| Compound | Symmetry | Case | Theory | Remark | net magnetization [μ_B/atom] | experimental value |
|---|---|---|---|---|---|---|
| WRhNi2 | P4/mmm | on the lattice of TaRhNi2 | r2SCAN meta-GGA | - | 0.23 | - |
| Ni3Fe | Pmmn | -3% biaxial strain in the (001) plane | DFT-LDA | - | 1.13 | unstrained Ni3Fe (Cu3Au type, Pm-3m): saturation moment per atom 1.2 μB (ordered, approximate) |
| La2NiS4 | Fmmm | - | r2SCAN meta-GGA | - | 0.00 | - |
| Co2TiCu2 | R-3m | - | r2SCAN meta-GGA | - | 0.54 | - |
| CrNiSi | Pnma | spins 90° spiral | DFT (PBEsol) | - | 0.00 | - |
| Fe2NiAl3 | P4/mmm | on the lattice of Fe2IrAl3 | r2SCAN meta-GGA | - | 0.64 | - |
| SrRuTeO6 | P312 | -1.5% biaxial strain in the (0001) plane | DFT-LDA | - | 0.22 | - |
| Cs2ReF6 | P-3m1 | - | rSCAN | - | 0.33 | - |
| NpI3 | P63/m | - | TASK | not the ground state | 1.00 | - |
| V4TiSSe9 | P3m1 | - | r2SCAN+rVV10 | - | 0.28 | - |
| CaCrRh2 | P4/mmm | at 9 GPa | r2SCAN meta-GGA | - | 0.63 | - |
| La2MnZnAs2S2 | P-4m2 | - | TPSS | - | 0.00 | - |